Computed values

Crystal & Symmetry & Functional & G [GPa] & Young's modulus (Y) [GPa] & Poisson's ratio (μ) & D$_{calc}$ [g cm⁻³] & K [GPa] & Ranganathan–Ostoja-Starzewski anisotropy index & experiment \\
\hline
hexagonal Sn$_{3}$Au$_{7}$Gd$_{3}$ & #176 & r²SCAN & 23.9 & 66.0 & 0.38 & 13.1 & 92.4 & 0.68 & - \\
tetragonal Pt$_{2}$Rh$_{4}$Y$_{2}$B & #139 & r²SCAN & 77.6 & 205 & 0.32 & 11.8 & 192 & 0.09 & - \\
monoclinic IrRh$_{2}$Ni$_{4}$Co & #10 & r²SCAN & 119 & 307 & 0.29 & 11.9 & 240 & 0.60 & - \\
orthorhombic Pd$_{2}$B & #58 & r²SCAN & 49.6 & 137 & 0.38 & 9.76 & 186 & 1.4 & density 9.93 g/cm³ (anti-CaCl2 type, calculated from lattice constants, X-ray) \\
rhombohedral NbNaN$_{2}$ & #166 & r²SCAN & 103 & 249 & 0.21 & 5.02 & 133 & 1.6 & - \\
tetragonal GaZn$_{4}$Au$_{3}$Sr$_{2}$ & #115 & r²SCAN & 15.7 & 43.9 & 0.39 & 8.68 & 67.6 & 1.6 & - \\
tetragonal Pd$_{3}$MgSr$_{2}$Ge$_{4}$ & #115 & r²SCAN & 32.9 & 87.0 & 0.32 & 6.58 & 81.2 & 0.43 & - \\
rhombohedral GaZn$_{2}$Au$_{4}$Mg & #166 & r²SCAN & 15.3 & 44.0 & 0.44 & 12.9 & 114 & 7.4 & - \\
SrRhPdGa$_2$ & P4/nmm & r²SCAN & 18.6 & 52.6 & 0.41 & 7.46 & 97.0 & 2.7 & - \\
MgPd4 & I4/m & r²SCAN & 52.1 & 140 & 0.35 & 9.87 & 151 & 1.4 & - \\
Sr2CoCuP2 & P-6m2 & r²SCAN & 46.0 & 113 & 0.22 & 4.79 & 67.8 & 0.13 & - \\
rhombohedral Zn$_{3}$IrMg$_{2}$ & #166 & r²SCAN & 65.4 & 164 & 0.26 & 7.74 & 111 & 0.37 & - \\